DFT results

* RuAl (Pm-3m), free-standing 0.42 nm thick (110) film, 2 atomic layers, 300 K, current along [1-10]: RPBE on rescaled r2SCAN geometries (remark: not checked against measurements) conductance per unit width in the ballistic limit (Fermi energy shifted by -0.2 eV) 5.65 G₀/nm, conductance per unit width in the ballistic limit (Fermi energy shifted by -0.1 eV) 6.19 G₀/nm, conductance per unit width in the ballistic limit (Fermi energy shifted by +0.1 eV) 4.89 G₀/nm, conductance per unit width in the ballistic limit (Fermi energy shifted by +0.2 eV) 4.42 G₀/nm
* cubic platinum (Fm-3m), free-standing 2.26 nm thick (111) film, at 300 K, for charge transport in the [1-21] direction in a slab of 10 atomic planes: r2SCAN on rescaled PBEsol geometries (remark: not checked against measurements) conductance per unit width in the ballistic limit (Fermi energy shifted by -0.2 eV) 51.2 G₀/nm, conductance per unit width in the ballistic limit (Fermi energy shifted by -0.1 eV) 53.4 G₀/nm, conductance per unit width in the ballistic limit (Fermi energy shifted by +0.1 eV) 43.3 G₀/nm, conductance per unit width in the ballistic limit (Fermi energy shifted by +0.2 eV) 37.1 G₀/nm